| compound | symmetry | functional | result |
|---|---|---|---|
| potassium hexafluoroiodate(V) (KIF6) | R-3 | r2SCAN+rVV10 | cell volume per atom 14.9 Å^3/atom |
| FeZrS | F-43m | r2SCAN, of the electrons alone | n 4.404; birefringence δ 0.000 |